Computed values

Q: What does r2SCAN shifted to the HSE06 gap give for Rb₂CdO₂ in Pbcn?
A: The n (E ∥ a, λ = 589 nm) is 1.86, the refractive index for 589 nm light polarised parallel to the b-axis is 1.90 and the n_c(589 nm) is 1.98.

Task: estimate the r2SCAN+rVV10 shifted to the HSE06 gap result for C₁₈H₂₄N₂O₄ in P1̄.
Answer: real part of the refractive index at 589 nm with the electric field 62° off the a axis 1.50, index of refraction at 589 nm for light polarized 23° from the c-axis 1.77 and 589 nm refractive index along an indicatrix axis inclined at 29° to b 1.79

Q: What does r2SCAN shifted to the HSE06 gap give for MgAl₂B₂₈ in Cm?
A: The 589 nm index of refraction with vibration direction nearly normal to (001) is 3.30, the real part of the refractive index at 589 nm with the electric field 9° off the a axis is 3.42 and the refractive index for 589 nm light polarised parallel to the b-axis is 3.49.

Task: estimate the r2SCAN+rVV10 shifted to the HSE06 gap result for C₁₅H₁₇ClN₂O in P1̄.
Answer: real part of the refractive index at 589 nm with the electric field 8° off the a axis 1.59, 589 nm refractive index along an indicatrix axis inclined at 25° to b 2.03 and index of refraction at 589 nm for light polarized 37° from the c-axis 2.59

Task: estimate the r2SCAN shifted to the HSE06 gap result for Ba3(PO4)2 in P21/c.
Answer: real part of the refractive index at 589 nm with the electric field 46° off the a axis 1.58, index of refraction at 589 nm for light polarized 14° from the c-axis 1.60 and refractive index for 589 nm light polarised parallel to the b-axis 1.61
When Ba3(PO4)2 (R-3m) is measured, the refractive index is 1.514 (at 589 nm, least principal value).

Q: What does r2SCAN+rVV10 shifted to the HSE06 gap give for TlHg₂PuBr₈ in P1̄?
A: The 589 nm refractive index along an indicatrix axis inclined at 21° to b is 1.91, the RI at 589 nm (almost normal to the bc plane) is 1.98 and the index of refraction at 589 nm for light polarized 6° from the c-axis is 2.12.

Q: What does r2SCAN+U shifted to the HSE06 gap give for Ag₂MnF₆ in C2/m?
A: The index of refraction at 589 nm for light polarized 30° from the c-axis is 1.96, the real part of the refractive index at 589 nm with the electric field 55° off the a axis is 2.00 and the refractive index for 589 nm light polarised parallel to the b-axis is 2.10.

Task: estimate the r2SCAN shifted to the HSE06 gap result for BaH2SiP4O14 in P-1.
Answer: 589 nm refractive index along an indicatrix axis inclined at 21° to b 1.59, index of refraction at 589 nm for light polarized 41° from the c-axis 1.61 and real part of the refractive index at 589 nm with the electric field 21° off the a axis 1.63

Q: What does r2SCAN+rVV10 shifted to the HSE06 gap give for C₁₃H₁₅N₅O₂S in P1̄?
A: The 589 nm refractive index along an indicatrix axis inclined at 49° to b is 1.53, the index of refraction at 589 nm for light polarized 44° from the c-axis is 1.92 and the real part of the refractive index at 589 nm with the electric field 35° off the a axis is 2.06.

Q: What does r2SCAN+rVV10 shifted to the HSE06 gap give for KNaAs3 in Fmmm?
A: The n (E ∥ a, λ = 589 nm) is 2.70, the refractive index for 589 nm light polarised parallel to the b-axis is 1.64 and the n_c(589 nm) is 2.18.

Task: estimate the r2SCAN shifted to the HSE06 gap result for K₃Sb(NO₃)₃F₃ in Cmc2₁.
Answer: n (E ∥ a, λ = 589 nm) 1.66, refractive index for 589 nm light polarised parallel to the b-axis 1.56 and n_c(589 nm) 1.57

Q: What does r2SCAN+rVV10 shifted to the HSE06 gap give for C7H2NBr2Cl in P21/m?
A: The index of refraction at 589 nm for light polarized 41° from the c-axis is 1.58, the refractive index for 589 nm light polarised parallel to the b-axis is 2.04 and the real part of the refractive index at 589 nm with the electric field 44° off the a axis is 2.23.